{"formula": "gas-phase reaction Ru(CH2CHCH2)2(cod) + SiH4 → Ru(CH2CHCH2)(SiH3)(cod) + CH3CHCH2", "case": "cod: 1,5-cyclooctadiene", "xc": "ωB97X-D3(BJ)", "activation entropy ΔS‡ at 298 K and 1 bar for the singlet pathway from isolated reactants [J/(mol K)]": -129.5, "zero-point energy correction to the activation enthalpy from separated reactants (singlet pathway) [kJ mol⁻¹]": 2.4}
{"formula": "the gas-phase protolysis SiH(N(CH3)2)3 + HCl → SiHCl(N(CH3)2)2 + HN(CH3)2", "xc": "ωB97X-D3(BJ)", "activation entropy ΔS‡ at 298 K and 1 bar for the singlet pathway from isolated reactants [J/(mol K)]": -167.4, "zero-point energy correction to the activation enthalpy from separated reactants (singlet pathway) [kJ mol⁻¹]": 24.2}